According to r2SCAN, Mg₂ZnInGa (P2₁/m, #11) has a shear modulus of 20.7 GPa, a Young's modulus of 54.8 GPa, a Poisson ratio of 0.32, a density of 4.82 g/cm³, a hydrostatic bulk modulus of 51.7 GPa and a universal anisotropy index of 0.78.
According to r2SCAN, Pd₂Pt₇ (P3̄1m, #162) has a shear modulus of 59.1 GPa, a Young's modulus of 164 GPa, a Poisson ratio of 0.39, a density of 19.2 g/cm³, a hydrostatic bulk modulus of 245 GPa and a universal anisotropy index of 0.40.